vdW-DF-cx run on rutile SnO2 [P42/mnm], (001) surface, 8.0 Å film finished: γ_surf = 2.12 J m-2
DFT (LDA) run on rutile molybdenum dioxide, (100) slab, 9.3 Å thick layer (remark: doubtful: it includes the strain energy of another functional's geometry) finished: γ_surf = 1.59 J m-2